Simulation summary

Task: estimate the r2SCAN result for CsO (Immm) (biaxially strained by +2.4% in the (001) plane).
Answer: maximum distance from O to its first-shell neighbors 1.513 Å and strain perpendicular to the (001) plane -1.115 %

Q: What does PBEsol give for Si2N2O (Cmc21) (at 1.5 GPa)?
A: The maximum distance from O to its first-shell neighbors is 1.631 Å and the volume change is -1.211 %.

Task: estimate the r2SCAN result for SiO$_2$ (Cc) (under 9 GPa).
Answer: maximum distance from O to its first-shell neighbors 1.621 Å and volume change -21.22 %

Task: estimate the PBEsol result for Li2PdO2 (Immm).
Answer: maximum distance from O to its first-shell neighbors 2.039 Å